[mBEEF] Pd6Se (R-3m, no. 166): ΔEf = -0.02 eV per atom
[HSE06] Pd4In (Imma), on the lattice of Au4In: calculated band gap = 0.00 eV
[LDA] Mo4TiSSe9 (P3m1, no. 156): density of states within about 0.4 eV of the Fermi energy = 0.554 states/eV per atom
[r²SCAN] SnSi3C2Ge2 (Cm, no. 8), at a pressure of 6 GPa: lattice parameter a = 11.12 Å, b-axis lattice constant = 3.120 Å, cell length c = 7.102 Å, density = 5.072 g cm⁻³, avg. NN distance rNN = 2.047 Å, minimum distance from Ge to its nearest neighbors = 2.313 Å